Simulation summary

OFR2 predicts that substitutional Si on the Pt site (SiPt) in L12 Pt₃Ti (1 in every 24 substituted) (remark: doubtful) has a density of states within about 0.4 eV of the Fermi level of 0.918 states/eV per atom.

DFT-r2SCAN gives a neutral vacancy on the Al sublattice (VAl) (site 3 of 3) in Al₅PtRh₄ (#123) (40-atom supercell) a density of states within about 0.4 eV of the Fermi level of 0.281 states/eV per atom.

DFT (LDA) gives Cu₂SiTe₄Zn (#1) (remark: doubtful: it includes the strain energy of another functional's geometry) an energy of formation of 0.01 eV/atom.

DFT-PBEsol predicts that As₂CuY₂ (#194) (remark: doubtful) has a density of states within about 0.2 eV of the Fermi level of 0.344 states/eV per atom.

DFT (LDA) gives the (001) surface of Pb2CdS3 (Immm) (12.1 Å film) an ionization energy of 4.78 eV.

r²SCAN+D3(BJ)-ATM predicts that the O₃SiZn (010) surface (#30) (thickness t = 14.4 Å) has an ionization energy of 7.01 eV.

DFT-PBEsol gives the Cd₂MgS₂Te (112̄0) surface (#156) (thickness t = 10.6 Å) an electron affinity of 4.03 eV.

DFT-HSE06 predicts that substitutional Sn on the Ta site (Sn_{Ta}) (site 3 of 4) in C₇Nb₂Ta₄V (#160) (x_Sn = 8.33%) has a density of states within about 0.4 eV of the Fermi level of 0.282 states/eV per atom.

DFT-r2SCAN gives the AlSc₂Zn₃ (101̄0) surface (#194) (thickness t = 4.5 Å) a density of states within about 0.2 eV of the Fermi level of 0.977 states/eV per atom.

DFT-HSE06 gives substitutional In on the Sn site (InSn) in a sheet of At₂Sn (1 in every 12 substituted) a computed widest gap near the Fermi level of 0.767 eV, a computed gap between filled and empty levels of 0.685 eV, a net spin moment of the cell of 1 μB and a largest spin moment on one atom of 0.324 μB.

LAK gives the O₄TiZr (010) surface (#13) (thickness t = 10.2 Å) an ionization energy of 8.41 eV.

DFT-r2SCAN predicts that a (100)-oriented film of AuIrTi (ca. 13 Å thick, in the ordered crystal's own setting, outermost Au sites occupied by Pt) has a work function of 4.74 eV.

DFT-HSE06 predicts that As substituting for P in GaP (P42/mnm) (1 in 16) (remark: doubtful: it includes the strain energy of another functional's geometry) has a substitution energy of 0.13 eV.

DFT-HSE06 predicts that the AlPb₂Zr₅ (101) surface (#140) (thickness t = 4.9 Å) has a work function of 3.69 eV.

DFT-PBEsol gives Ge₄SSe₄Sn (#8) a lattice constant a of 6.823 Å, a lattice constant b of 3.939 Å and a lattice constant c of 16.73 Å.

DFT (LDA) predicts that the MgSb₂Zr (101̄0) surface (#164) (thickness t = 10.6 Å) has a density of states within about 0.2 eV of the Fermi level of 0.367 states/eV per atom.

HSEsol gives the (110) surface of Hf4ZrC5 (I4/m) (15.5 Å film) (remark: doubtful: it includes the strain energy of another functional's geometry) a surface energy of 3.03 J/m2.

DFT (LDA) gives the (100) surface of ScSeS (P-1) (11.2 Å film) (remark: doubtful: the k-mesh, or the interpolation on it, may be too coarse) an ionization energy of 4.67 eV.

DFT-r2SCAN predicts that substitutional C on the N site (CN) (next to 3 Hf and 3 Sc) in HfN₃Sc₂ (#164) (1 in every 12 substituted) has a lattice constant a of 3.195 Å, a lattice constant c of 7.831 Å, a mean distance from the doped site to its 6 nearest neighbours of 2.261 Å and a change in volume per atom of 0.904 %.

DFT-r2SCAN predicts that the scheelite-type BiF₄Li (101) surface (thickness t = 14.3 Å) has a surface energy of 0.58 J/m2.

DFT (LDA) predicts that AlIn₂Sc₅ (#139) has a density of states within about 0.2 eV of the Fermi level of 1.259 states/eV per atom.

DFT (LDA) predicts that the HfN₂Ti (101̄0) surface (#164) (thickness t = 3.6 Å) (remark: doubtful: it includes the strain energy of another functional's geometry) has a surface energy of 3.35 J/m2.

r²SCAN+SOC predicts that Mg2TaPt3 (P4/mmm) has a density of states within about 0.2 eV of the Fermi level of 0.406 states/eV per atom.

DFT-HSE06 gives a (110)-oriented film of LaMg₈ (~14 Å slab cut parallel to {100} of the cubic parent structure, with In occupying the outermost Mg sites) a density of states within about 0.2 eV of the Fermi level of 0.473 states/eV per atom.

HSE12s gives CuPd₃Pt₂ (#123) a density of states within about 0.2 eV of the Fermi level of 0.872 states/eV per atom.

OFR2 predicts that the neutral C self-interstitial (Cᵢ) in Al₃C₃Hf₄Nb₂ (#15) (24-atom supercell) has a density of states within about 0.4 eV of the Fermi level of 0.368 states/eV per atom.

DFT-r2SCAN predicts that substitutional Zr on the Y site (ZrY) in Ge₂NiYZn (#119) (1 in every 5 substituted) has a substitution energy of 1.19 eV.

DFT-r2SCAN gives Ru2RhCo3Al6 (P1) a lattice constant a of 2.936 Å, a lattice constant b of 6.479 Å and a lattice constant c of 8.196 Å.

When GeMg2 (Fm-3m) is measured, the band gap is 0.55 eV (polycrystal, thermal gap, extrapolated to 0 K). DFT-r2SCAN gives antifluorite GeMg₂ (#225) a computed band gap of 0.43 eV.

DFT-PBEsol gives a (111)-oriented film of EuPd₃ (approximately 7 Å thick) a lattice constant a of 5.795 Å, a mean distance to the nearest neighbour of 2.821 Å and a height between the outermost atoms of 5.203 Å.

DFT (LDA) predicts that a neutral vacancy on the Te sublattice (VTe) (site 3 of 4) in Cd₇MgTe₈ (#42) (32-atom supercell, referenced to the pure elements) (remark: doubtful: it includes the strain energy of another functional's geometry) has a defect formation energy of 3.03 eV.

r²SCAN+D3(BJ) gives substitutional C on the N site (CN) (site 2 of 2) in Hf₂N₄Ti₃ (#164) (1 in every 16 substituted) a density of states within about 0.4 eV of the Fermi level of 0.425 states/eV per atom.